First-principles data

Within PBEsol ΔSCF on r2SCAN+rVV10 geometries, a surface Ga atom (bonded to 3 O, and to O of the adsorbate; 0.1 Å below the adsorbate-free surface's top heavy atom; Ga-O 1.76 to 1.87 Å, Ga-adsorbate O 1.92 Å) beside reacted acetic acid (split into C2H3O2 (on Ga) and H (on O)) on bare β-Ga2O3(010) (coverage 0.73 per nm²) (remark: its lab check passed, but had no case like this; the surface is metastable, as it has a lower form; other products may be lower) is found to have a Ga 2p3/2 binding energy shift relative to the substrate peak of -0.05 eV.